- monoclinic InVO4 (space group C2/m), Ta substituting for V (site 1 of 2), 1 in 4: hybrid DFT (HSE06) cell length a 10.32 Å, unit-cell edge length b 9.436 Å, c-axis lattice parameter 7.179 Å, ⟨d_NN⟩ (dopant site, 4-fold coordination) 1.855 Å, change in average atomic volume 1.118 %
- Al4FeMn(101) (space group P4/mmm), 11.3 Å thick: SevenNet-l3i5 (machine-learned potential) specific surface energy 1.71 J m-2